At the DFT-HSE06 level, N on O's site next to Ti on Zr's site in monoclinic ZrO2 in P21/c (charge 0, spin 1/2, on the O site with 3 Zr at a mean 2.09 Å, about C1 symmetry, nucleus: Zr with 6 O at 2.05 to 2.25 Å and 1 N at 2.18 Å, 2.18 Å from the atom with the most spin) (remark: hardly checked against measurements for such a metal; this charge is never the stable one; the isotropic part is numerically unsure by about 3 MHz; the isotropic part lacks core polarization) shows an isotropic ⁹¹Zr hyperfine coupling a of 11.2 MHz.